compound & space group & theory & Fermi-level density of states [per eV per atom] \\
\hline
MnCrNb$_2$ & P4/mmm & r²SCAN & 0.49 \\
CrW$_3$ & Fm-3m & r²SCAN & 0.33 \\
Rh$_3$Ca$_2$Li & R-3m & r²SCAN & 0.61 \\
Al$_4$IrSrSi$_2$ & P4/mmm & r²SCAN & 0.22 \\
Nb2WPd & Cmmm & r²SCAN & 0.54 \\
SnPtFeO$_6$ & P4$_2$nm & r²SCAN+U & 0.24 \\
Zn$_6$P$_5$ & R-3c & r²SCAN & 0.40 \\
Ga$_2$ZnTi$_3$ & P4/mmm & r²SCAN & 0.45 \\
Pt$_9$NiCo$_2$ & P4/mmm & r²SCAN & 1.03 \\
MgHf2Zr & P4mm & r²SCAN & 0.95 \\
MoV$_{14}$Ti & Cmmm & r²SCAN & 1.29 \\
Zr6N & P-31m & r²SCAN & 0.84 \\